Simulation summary

PBEsol predicts that V3Se [Pm-3n] has a lowest optical phonon frequency at Γ (imaginary shown as negative) of 158.5 cm^-1.
PET-OMAD-S (machine-learned potential) gives In3Ga3PAs5 [Pmm2] a lowest optical phonon frequency at Γ (imaginary shown as negative) of 42.30 cm^-1.
MACE-MPA-0+D3(BJ) (machine-learned potential) gives calcium gallium niobium oxide (Ca2GaNbO6) [I4/m] a lowest optical phonon frequency at Γ (imaginary shown as negative) of -138.9 cm^-1.
PBEsol gives In4GaNAs4 [I-4] a lowest optical phonon frequency at Γ (imaginary shown as negative) of 58.43 cm^-1.
PBEsol gives Ba4ZnCuO6 [C2/m] a lowest optical phonon frequency at Γ (imaginary shown as negative) of 72.11 cm^-1.
PBEsol gives yttrium indium sulfide (YInS2) [R-3m] a lowest optical phonon frequency at Γ (imaginary shown as negative) of 50.11 cm^-1, an average high-frequency dielectric constant of 8.894 and a directionally averaged long-wavelength refractive index of 2.982.
LDA predicts that AgInC4N4 [P-43m] has a lowest optical phonon frequency at Γ (imaginary shown as negative) of 25.65 cm^-1, an average high-frequency dielectric constant of 2.425, a directionally averaged long-wavelength refractive index of 1.557 and an optical birefringence (extraordinary minus ordinary) of 0.000.
rVV10 gives lead cadmium telluride (PbCdTe2) [P3m1] a lowest optical phonon frequency at Γ (imaginary shown as negative) of 10.17 cm^-1.
PBEsol predicts that CdSnO3 [P21/m] has a lowest optical phonon frequency at Γ (imaginary shown as negative) of 51.26 cm^-1.
MACE-MPA-0 (machine-learned potential) gives barium titanium tin selenide (Ba2TiSnSe6) [Fm-3m] a lowest optical phonon frequency at Γ (imaginary shown as negative) of -92.27 cm^-1.
r²SCAN gives cobalt hafnium silicide (Co2HfSi2) [I4/mmm] (+2% biaxial strain in the (110) plane) a lowest optical phonon frequency at Γ (imaginary shown as negative) of 124.4 cm^-1.
PBEsol gives barium hafnium oxide (Ba3Hf2O7) [I4/mmm] (+0.75% biaxial strain in the (100) plane) a lowest optical phonon frequency at Γ (imaginary shown as negative) of 60.25 cm^-1, an average high-frequency dielectric constant of 4.556 and a directionally averaged long-wavelength refractive index of 2.135.
r²SCAN gives sodium nickel oxide (Na2NiO2) [R-3m] a lowest optical phonon frequency at Γ (imaginary shown as negative) of 57.65 cm^-1.
PET-OMAD-S (machine-learned potential) gives potassium strontium rhodium hydride (KSrRhH6) [F-43m] a lowest optical phonon frequency at Γ (imaginary shown as negative) of 117.4 cm^-1.
PBEsol predicts that LaAsO4 [I4_1/amd] has a lowest optical phonon frequency at Γ (imaginary shown as negative) of 84.56 cm^-1.
PBEsol gives the Ag-Rh-Pd-Zn compound AgRhPdZn [F-43m] a lowest optical phonon frequency at Γ (imaginary shown as negative) of 146.6 cm^-1.
HSE06 gives Sb3Al2N5 [I-4m2] a lowest optical phonon frequency at Γ (imaginary shown as negative) of -41.22 cm^-1.
PET-OMAD-S (machine-learned potential) predicts that Ag2HgHfSTe3 [Cm] has a lowest optical phonon frequency at Γ (imaginary shown as negative) of 21.47 cm^-1.
PET-MAD-S 1.6 (machine-learned potential) predicts that lutetium scandium nitride (LuScN2) [R3m] has a lowest optical phonon frequency at Γ (imaginary shown as negative) of 58.01 cm^-1.
HSE06+D3(BJ) predicts that V2CP2 [C2/m] has a lowest optical phonon frequency at Γ (imaginary shown as negative) of 183.3 cm^-1.
PBEsol gives the Pt-Cu-Ga compound PtCuGa4 [P4/mmm] a lowest optical phonon frequency at Γ (imaginary shown as negative) of 79.90 cm^-1, a basal-plane resistivity due to electron-phonon scattering at room temperature of 10.06 μΩ-cm, a phonon contribution to the c-axis resistivity at room temperature of 10.87 μΩ-cm, a dimensionless electron–phonon coupling λel-ph of 0.508 and an electron MFP at room temperature of 9.515 nm.
MACE-MPA-0 (machine-learned potential) predicts that calcium rhodium cobalt phosphide (CaRhCoP2) [I-4m2] (+4.5% shear strain between [110] and [001]) has a lowest optical phonon frequency at Γ (imaginary shown as negative) of 115.9 cm^-1.
r²SCAN gives Ga5AlP4Sb2 [Pmm2] (+1.5% biaxial strain in the (001) plane) a lowest optical phonon frequency at Γ (imaginary shown as negative) of 55.28 cm^-1.
PET-OMAD-S (machine-learned potential) predicts that Sc4GaN5 [Immm] has a lowest optical phonon frequency at Γ (imaginary shown as negative) of 100.8 cm^-1.